Calculated properties

When Ga3AlSbAs3 [#6] is calculated with hybrid DFT (HSE06), the calculated bandgap is 0.89 eV.
When SrZrSi2O7 [C2] (+2% biaxial strain in the (001) plane) is calculated with r2SCAN+D3(BJ), the elastic strain energy is 6.540 meV/atom and the average in-plane stress (σ_xx + σ_yy)/2 (tensile > 0) is 4.092 GPa.
We ran BLYP on the Ni-In-Au-Sn compound Ni2InAuSn2 [#115] and found that its near-Fermi-level density of states (DOS, window half-width ≈ 0.2 eV) is 0.593 states/eV per atom.
We ran mTASK on Ga4PNSb2 [Pmm2] and found that its near-Fermi-level density of states (DOS, window half-width ≈ 0.2 eV) is 0.062 states/eV per atom.
We ran MS0 on SrH2PbO2BrCl [#8] (uniaxial strain ε = +1% along [100]) and found that its V/N is 19.1 Å3/atom.
When PtSeTe [#11] is calculated with r2SCAN-L, the near-Fermi-level density of states (DOS, window half-width ≈ 0.4 eV) is 0.349 states/eV per atom.
We ran optPBE-vdW on Si5Sn [#156] and found that its θ_D from the mean sound velocity is 464.1 K.
When Al5Si (aluminum silicide) [#65] is calculated with DFT (PBEsol), the V/N is 15.8 Å3/atom.
We ran DFT (r2SCAN) on Sn5SSeTe3 [#8] (remark: doubtful: the gap is so narrow that the bands may be inverted) and found that its average electron effective mass is 0.13 m₀.
We ran hybrid DFT (HSE06) on the Mn-Fe-In compound Mn2FeIn [#216] (remark: not the ground state; doubtful; without LO-TO splitting) and found that its highest phonon wavenumber at q = 0 (without LO–TO splitting) is 199 cm^-1.
We ran r2SCAN+SOC on Hg4Se3Te [R3m] and found that its E_form is -0.26 eV per atom.
When the Mn-Pt compound MnPt [#51] is calculated with DFT-LDA (remark: not the ground state; doubtful: it relaxed to a cell whose proportions differ from the given one's by over 8%), the near-Fermi-level density of states (DOS, window half-width ≈ 0.2 eV) is 1.528 states/eV per atom, the mean magnitude of the group velocity on the Fermi surface is 2.350 10⁵ m/s, the spin polarisation of the electronic states near the Fermi level is 20.90 % and the highest spin moment of any atom is 0.421 μB. When MnPt (tetragonal, P4/mmm) is measured, the ordered moment is 4.3 μB (for Mn, 290 K).
We ran DFT (r2SCAN) on the Ta-Co-Rh compound TaCoRh2 [#123] (remark: without LO-TO splitting) and found that its highest phonon wavenumber at q = 0 (without LO–TO splitting) is 244 cm^-1.
When Ti2Ge (titanium germanide) [#129] is calculated with LDA (VWN) (remark: doubtful: it includes the strain energy of another functional's geometry), the energy difference ΔE with respect to the P-62m phase is 21.24 meV/atom.
When Al4NAs3 [#38] (biaxially strained by +0.5% in the (001) plane) is calculated with DFT (r2SCAN), the maximum first-shell N–neighbour separation r_max is 2.188 Å and the out-of-plane strain normal to (001) is -0.547 %.
We ran PET-MAD-S 1.6 (machine-learned potential) on In2Al2PAs3 [P3m1] (+2.4% biaxial strain in the (10-10) plane) and found that its elastic strain energy is 11.60 meV/atom and its average in-plane stress (σ_xx + σ_yy)/2 (tensile > 0) is 2.993 GPa.
We ran DFT (PBEsol) on CdZn2O3 (cadmium zinc oxide) [#186] and found that its V/N is 13.1 Å3/atom.
When In4Co4BiSb3 (indium cobalt bismuth antimonide) [#215] is calculated with hybrid DFT (HSE06), the bulk modulus is 99 GPa.
We ran DFT (r2SCAN) on SrCu [R-3m] (-3% uniaxial strain along [0001]) and found that its V/N is 30.5 Å3/atom.
We ran DFT (r2SCAN) on Cd4SSe2Te [#115] (remark: without LO-TO splitting) and found that its highest phonon wavenumber at q = 0 (without LO–TO splitting) is 248 cm^-1.
When the Hf-W-Pt compound Hf2WPt [#225] is calculated with hybrid DFT (HSE06) (remark: doubtful: it includes the strain energy of another functional's geometry), the E_form is -0.51 eV per atom.
When Ag3SO4F [#215] is calculated with r2SCAN+D4, the average electron effective mass is 0.43 m₀.
We ran MACE-MPA-0 (machine-learned potential) on SrTiSb (strontium titanium antimonide) [#139] (at the lattice parameters of SrScSb) (remark: without LO-TO splitting) and found that its highest phonon wavenumber at q = 0 (without LO–TO splitting) is 140 cm^-1.
When the Ga-Al-Bi compound Ga2Al3Bi5 [#119] is calculated with DFT (r2SCAN), the V/N is 32.2 Å3/atom.